Calculated properties

Calculations on the (111̄) monoclinic ZrO₂ surface [P2₁/c] with DFT (r2SCAN) yield an ionization potential of 6.83 eV.

With r2SCAN+rVV10, we obtain for the (110) InAc₃Se₆ surface [Cmc2₁] an ionization potential of 4.94 eV.

Calculations on the (111) surface of Ba2BiTaO6 [C2/m] with DFT (r2SCAN) yield an ionization potential of 5.62 eV.

With DFT (r2SCAN), we obtain for the (112) surface of K2(N3)Br [P4/mbm] an ionization potential of 5.00 eV.